With HSE06, we obtain for N_O near the a-HfO2/a-InGaZn4O7 interface (0.2 Å from interface 2 in a-InGaZn4O7, coordinated by 2 Hf and 1 Zn) (remark: one site in one model; includes a wider rearrangement of the stack; not converged with the cell's size; this method missed its lab check; includes rebonding) a vertical level above valence band of amorphous InGaZn4O7 (charge +5 to +4) of 2.85 eV, a relaxation energy after the vertical transition (charge +5 to +4) of 1.84 eV and a mass-weighted displacement ΔQ between the charge states (+5/+4) of 15.5 amu^½ Å.